* Sn$_2$Ca$_2$SiP (P4mm), with the lattice vectors of Ca$_2$Sn$_2$AsP: PBEsol ρλ figure of merit for c-axis transport 41.75 10⁻¹⁶ Ω m²
* CoRuSrAs$_2$ (I$\bar{4}$m2): r2SCAN ρλ figure of merit for c-axis transport 38.15 10⁻¹⁶ Ω m²
* Ru$_2$YLuSi$_2$ (P4mm): r2SCAN ρλ figure of merit for c-axis transport 17.84 10⁻¹⁶ Ω m²
* SnGaAg$_2$Sr (I4mm), with the lattice vectors of SrAg$_2$GaGe: r2SCAN ρλ figure of merit for c-axis transport 10.71 10⁻¹⁶ Ω m²
* AlNiTa$_4$ (I422), with the lattice vectors of Zr$_4$NiAl: r2SCAN ρλ figure of merit for c-axis transport 12.34 10⁻¹⁶ Ω m²
* AlPt$_2$ZrCa (I$\bar{4}$m2): r2SCAN ρλ figure of merit for c-axis transport 19.76 10⁻¹⁶ Ω m²
* ZnPtTi (P4mm): r2SCAN ρλ figure of merit for c-axis transport 16.13 10⁻¹⁶ Ω m²
* Ga$_2$Zn$_2$YSr (P$\bar{3}$m1): r2SCAN ρλ figure of merit for c-axis transport 25.20 10⁻¹⁶ Ω m²
* SnZnBaSi$_2$ (I$\bar{4}$m2): PBEsol ρλ figure of merit for c-axis transport 71.87 10⁻¹⁶ Ω m²
* InCu$_2$ (P4/nmm): r2SCAN ρλ figure of merit for c-axis transport 7.916 10⁻¹⁶ Ω m²
* Ag$_2$PdY$_3$ (P$\bar{3}$m1): PBEsol ρλ figure of merit for c-axis transport 13.71 10⁻¹⁶ Ω m², VRH Poisson's ratio 0.338, longitudinal sound speed in the polycrystalline material 4.108 km s⁻¹, isotropic aggregate V$_S$ 2.033 km s⁻¹, elastic Debye temperature θ$_D$ 241.7 K
* Cu3Te2 (R32): r2SCAN ρλ figure of merit for c-axis transport 26.56 10⁻¹⁶ Ω m²
* CuPd$_2$Mg$_3$ (P4/mmm): PBEsol ρλ figure of merit for c-axis transport 10.32 10⁻¹⁶ Ω m², VRH Poisson's ratio 0.338, longitudinal sound speed in the polycrystalline material 4.703 km s⁻¹, isotropic aggregate V$_S$ 2.325 km s⁻¹, elastic Debye temperature θ$_D$ 312.6 K
* Ti$_2$NbTaC$_2$ (P3m1): r2SCAN ρλ figure of merit for c-axis transport 8.788 10⁻¹⁶ Ω m²
* AgIrCu (P4/nmm): r2SCAN ρλ figure of merit for c-axis transport 23.86 10⁻¹⁶ Ω m²
* Al$_3$Ag$_2$La (P6/mmm), with the lattice vectors of LaPd$_2$Al$_3$: r2SCAN ρλ figure of merit for c-axis transport 23.84 10⁻¹⁶ Ω m²
* ZrLuGe (P4/nmm): r2SCAN ρλ figure of merit for c-axis transport 47.34 10⁻¹⁶ Ω m²
* Ga$_2$PtPdCa (I$\bar{4}$m2), with the lattice vectors of CaPdCuGa$_2$: PBEsol ρλ figure of merit for c-axis transport 15.07 10⁻¹⁶ Ω m²
* Co$_2$YB$_2$ (I4/mmm): r2SCAN ρλ figure of merit for c-axis transport 10.06 10⁻¹⁶ Ω m²
* Cu2AgB (R3m): r2SCAN ρλ figure of merit for c-axis transport 12.39 10⁻¹⁶ Ω m²
* SrZn2GeP (I4mm): r2SCAN ρλ figure of merit for c-axis transport 245.0 10⁻¹⁶ Ω m²
* AlB2-type ScB$_2$: vdW-DF2 ρλ figure of merit for c-axis transport 12.09 10⁻¹⁶ Ω m²
* Au3Al (R-3m): r2SCAN ρλ figure of merit for c-axis transport 19.67 10⁻¹⁶ Ω m²
* Ga$_2$ZnCuSr (I$\bar{4}$m2), with the lattice vectors of SrAuZnGa$_2$: r2SCAN ρλ figure of merit for c-axis transport 13.06 10⁻¹⁶ Ω m²
* ZnSr$_2$ (I4/mcm): r2SCAN ρλ figure of merit for c-axis transport 20.76 10⁻¹⁶ Ω m²
* Ti2InSi (P4/mmm): r2SCAN ρλ figure of merit for c-axis transport 28.41 10⁻¹⁶ Ω m²
* TiCuZn (P4mm): r2SCAN ρλ figure of merit for c-axis transport 12.21 10⁻¹⁶ Ω m²
* TaYGe (P4/nmm), with the lattice vectors of YZrGe: PBEsol ρλ figure of merit for c-axis transport 28.20 10⁻¹⁶ Ω m²
* InTi$_3$Si$_2$ (P4/mmm), with the lattice vectors of Ti$_3$InAl$_2$: r2SCAN ρλ figure of merit for c-axis transport 32.79 10⁻¹⁶ Ω m²
* Ni$_2$LaAs$_2$ (P$\bar{3}$m1): PBEsol ρλ figure of merit for c-axis transport 14.49 10⁻¹⁶ Ω m²
* In$_2$Mg$_2$ScBa (P$\bar{3}$m1): r2SCAN ρλ figure of merit for c-axis transport 44.34 10⁻¹⁶ Ω m²
* GaHfSe (P4/nmm): r2SCAN ρλ figure of merit for c-axis transport 89.90 10⁻¹⁶ Ω m²